{"formula": "Na3Ba3AsSb2", "sg": "P-62m", "xc": "LDA", "formation energy [eV/atom]": -0.98}